We ran ωB97M-V/SMD//B3LYP-D4 on the aqueous cleavage of the Sn-O bond of Sn(OH)3-OZn(OH)(H2O)2 (a cluster model of an oxide of In, Ga, Zn or Sn, such as IGZO or ITO) by HF2⁻ (3 extra explicit H2O, [etchant] = 1 M, incoming ligand coordinates to the metal first) (remark: this method missed its lab check; includes the metal's uptake of water; the metal may hold too few waters; forms with a further bridge, which can be much lower, were left out) and found that its Gibbs energy of the reactant complex relative to the separated reactants (25 °C) is -74.3 kJ/mol, its Gibbs energy of the first transition state relative to the separated reactants (Sn-F forms, 25 °C) is -62.7 kJ/mol, its Gibbs energy of the first intermediate relative to the separated reactants (with the bond whole and a new group other than water on the metal, 25 °C) is -119.2 kJ/mol, its Gibbs energy of the second intermediate relative to the separated reactants (with the bond whole and a new group other than water on the metal, 25 °C) is -77.5 kJ/mol, its Gibbs energy of the third transition state relative to the separated reactants (Sn-O breaks, 25 °C) is -69.7 kJ/mol and its Gibbs energy of the product complex relative to the separated reactants (25 °C) is -117.7 kJ/mol.
When the gas-phase reaction Rh(MeCp)(CO)2 + H2 → RhH(CO)2 + MeCpH is calculated with transition-state theory on r2SCAN-D4//PBE0-D3(BJ) (remark: not checked against measurements; the saddle lies below the separated products; oxidative addition wasn't searched), the log10 of the rate per molecule in s⁻¹ under 100 Pa of the co-reactant (200 °C) is -10.5, the log10 of the rate per molecule in s⁻¹ under 100 Pa of the co-reactant (300 °C) is -8.0 and the log10 of the rate per molecule in s⁻¹ under 100 Pa of the co-reactant (400 °C) is -6.2.
When an O atom (bonded to 2 In and 2 Zn; 3.78 Å from the defect) at interstitial H (charge +1; as a hydroxyl; nearest metals Ga at 2.4 Å, Zn at 2.4 Å, In at 3.1 Å, Ga at 3.3 Å and Ga at 3.3 Å) in InGaZnO4 in a low-density amorphous state at 5.24 g/cm³ is calculated with LAK on r2SCAN geometries (remark: such values missed their lab check; a learned potential made the glass), the quadrupole coupling C_Q of ¹⁷O is 2.33 MHz.
When Cl2 on α-cristobalite SiO2(101) with 2.4 trimethylsiloxy and 2.4 OH groups per nm² (adsorbed without dissociation, 0.61/nm²) is calculated with r2SCAN+rVV10 (remark: distant slab atoms move, so it may depend on the cell's size; one of several forms of this termination; at best metastable, as a reacted form is lower in r2SCAN+rVV10), the deformation energy of the surface is 0.05 eV, the deformation energy of the adsorbate is 0.00 eV, the interaction energy of the deformed adsorbate and surface is -0.44 eV, the nonlocal dispersion term of the adsorption energy is -0.23 eV, the zero-point energy change on adsorption is 0.02 eV and the highest harmonic wavenumber of the adsorbate is 519 cm-1.
When CH3CH2C bound to the Si-terminated (210) face of TiSi (unit cell with b < c < a) is calculated with rev-vdW-DF2, the shortest bond from adsorbate C to surface Si is 1.91 Å, the shortest bond from adsorbate C to surface Ti is 2.05 Å, the shortest bond from adsorbate H to surface Ti is 2.04 Å, the longest C-C bond length within the adsorbate is 1.53 Å and the longest C-H bond length within the adsorbate is 1.17 Å.
We ran hybrid DFT (HSE06) on LaCu2Si2 in I4/mmm (at the r2SCAN equilibrium geometry) and found that its mean Fermi velocity is 9.23 ×10⁵ m/s.
When the reaction Rh(EtCp)(cod)* → Rh(cod)* + (EtCp)* on Rh(211) (cod: 1,5-cyclooctadiene) is calculated with RPBE//rev-vdW-DF2 (remark: the barrier may be far too high, as the path may not begin at the reactant's lowest pose), the energy of the transition state relative to the gas-phase reactant is 0.70 eV.
When V(Si)-H(i) in 4H-SiC in P63mc (4H polytype, charge -1, spin 1, on the hexagonal site of Si, about C3v symmetry, nucleus: Si with 4 C at 1.83 to 1.90 Å, 1.83 Å from the atom with the most spin, mean of 3 alike) is calculated with DD-PBE0 on HSE06 geometries, the net spin on the atom (in its Voronoi cell) is 0.003 electrons.
When Mo(CO)6 adsorbed on AlN(0001) slab in which three of every four top aluminum atoms carry NH2 and the fourth carries NH3 (1.00 nm² periodic slab, gas held at 10 Pa) is calculated with transition-state theory on r2SCAN+rVV10 (remark: not checked against measurements; the polar slab has an unscreened field), the log10 of the equilibrium fractional coverage by the intact molecule, ignoring reactions (250 °C) is -9.1.
When Sb dissolved interstitially in amorphous silicon nitride SiN:H with 20% H (E_F at midgap) is calculated with HSE06 on r2SCAN geometries (remark: not checked against measurements; the glass is a bond-switching model; no lower charge was tried), the most stable charge state is 0.00 e.
When wz-AlN with a cation-site Sc concentration of 16.7% ((0001)-oriented film at +1% biaxial strain, single Al40Sc8N48 special quasirandom structure) is calculated with DFT (PBEsol) (remark: not checked against measurements), the static permittivity perpendicular to c (at fixed strain) is 9.29 and the static permittivity along c (at fixed strain) is 12.22.
When the gas-phase dissociative ionization e⁻ + SeCl(OiPr) → Se(OiPr)⁺ + Cl + 2 e⁻ is calculated with CCSD(T)//ωB97X-D3(BJ) (remark: not checked against measurements), the thermochemical threshold energy at 0 K is 11.03 eV.
When Au(Hf) in m-HfO2 (net spin moment: 1 μB for charge -4, 0 μB for charge -5) is calculated with HISS (remark: it has rearranged away from the named sites; one charge is never the lowest (negative U); an unsure charge correction; such barriers missed their lab check, and real ones can be far lower), the classical capture barrier from the configuration-coordinate curves (electron capture at charge -4) is 0.00 eV and the Marcus capture barrier (electron capture at charge -4) is 0.01 eV.
We ran r2SCAN+rVV10 on Pca2₁ ZrO2 with 6.25% Ce on the cation sites ((001) thin film under -2% epitaxial strain, equal biaxial, one Zr30Ce2O64 SQS supercell, single-domain, Cartesian 1 along the longest lattice vector of the polar cell, 3 along +P with fluorite as the zero of polarization) (remark: not checked against measurements) and found that its elastic constant C44 is 88 GPa, its elastic constant C55 is 95 GPa and its elastic constant C66 is 138 GPa.
We ran DFT (r2SCAN) on Y(Si) in diamond cubic Si (net spin moment: 1 μB for charge 0, 0 μB for charge -1) (remark: this method missed its lab check) and found that its transition level above valence band (0/-1) is 0.34 eV and its transition level below conduction band (0/-1) is 0.43 eV.
When wz-Al0.83Sc0.17N with a cation-site Gd concentration of 16.7% (σ = 0, monodomain, single SQS configuration, Al32Sc8Gd8N48) is calculated with r2SCAN+rVV10 (remark: not checked against measurements), the piezoelectric constant e33 is 2.07 C/m², the piezoelectric constant e31 is -0.68 C/m², the piezoelectric constant e15 is -0.36 C/m² and the piezoelectric constant e31,f of a clamped film is -1.78 C/m².
When an isolated pair of neutral B and Hg atoms (lowest electronic state found, the interaction energy over the bare nuclei's repulsion) is calculated with scalar-relativistic r2SCAN (remark: not checked against measurements), the screening function (1.1 Å apart) is 0.00610, the screening function (1.2 Å apart) is 0.00423, the screening function (1.3 Å apart) is 0.00290, the screening function (1.4 Å apart) is 0.00193, the screening function (1.5 Å apart) is 0.00124 and the screening function (1.6 Å apart) is 0.000741.
When gaseous GaCl(OEt)⁺ (singlet, cation of: chloro(ethoxo)gallium) is calculated with ωB97X-D3(BJ), the Hirshfeld charge on the Ga atom is 0.89 e, the Hirshfeld charge on the Cl atom is 0.03 e and the Hirshfeld charge on the ethoxo ligand is 0.08 e.
We ran RPBE on rescaled rev-vdW-DF2 geometries on Rh in place of one Si atom in the top plane of the Si-terminated CoSi2(111) surface (Rh relaxes off the site) (remark: the same calculation in rev-vdW-DF2 missed its lab check on pure metals; the thin clean slab is slightly more stable with its upper planes slid) and found that its substitution energy (Rh taken from solid Rh, Si returned to solid Si) is -0.12 eV and its segregation energy (from the like site 6.1 Å deep, negative if this site is favored) is -0.35 eV.
We ran scalar-relativistic ωB97M-V on a single gas-phase pair of neutral Ti and I atoms (lowest state found, impact parameter b = 0, vs. E_cm) (remark: not checked against measurements) and found that its distance of closest approach (at 1 eV) is 1.974 Å, its distance of closest approach (at 3 eV) is 1.884 Å, its distance of closest approach (at 10 eV) is 1.699 Å, its distance of closest approach (at 30 eV) is 1.458 Å, its distance of closest approach (at 100 eV) is 1.148 Å and its distance of closest approach (at 300 eV) is 0.872 Å.
When the reactant adduct in the vapor-phase protolysis step WCl5 + N2H4 → W(NH2NH)Cl4 + HCl (2S+1 = 2) is calculated with ωB97X-D3(BJ), the entropy at 298 K and 1 bar relative to the separated reactants is -159.5 J/(mol K), the total Hirshfeld charge on the first reactant's atoms is -0.25 e and the net spin population on the first reactant's atoms is 1.00.
We ran r2SCAN with HSE06 band edges on Pb(Si) in alpha-Si3N4 (6c Wyckoff site, 4-fold coordinated by nitrogen at 1.74 Å on average, optimal growth conditions for incorporation, lead and silicon chemical potentials of 0 and -1.6 eV relative to the pure elements) (remark: not converged with the cell's size; not checked against measurements) and found that its formation energy with Fermi level at valence band top (charge 0) is 5.47 eV, its formation energy with Fermi level at valence band top (charge -1) is 9.28 eV, its formation energy with Fermi level at valence band top (charge -2) is 12.10 eV and its formation energy with Fermi level in mid gap is 5.47 eV.
When an O atom (bonded to 2 In and 1 Ga; 3.37 Å from the defect) at interstitial H (charge +1; as a hydroxyl; nearest metals In at 2.4 Å, In at 2.6 Å, Ga at 2.7 Å, In at 3.1 Å and In at 3.3 Å) in non-crystalline In–Ga–Zn oxide with [In]:[Ga]:[Zn] = 2:2:1 is calculated with LAK on r2SCAN geometries (remark: such values missed their lab check; a learned potential made the glass; includes a lasting rearrangement of the glass), the quadrupole coupling C_Q of ¹⁷O is 4.88 MHz.
We ran B2GP-PLYP-D3(BJ)//ωB97X-D3(BJ) on the gas-phase ion-pair formation e⁻ + BMeI → BI⁻ + CH3⁺ + e⁻ (remark: not checked against measurements) and found that its thermochemical threshold energy at 0 K is 12.24 eV.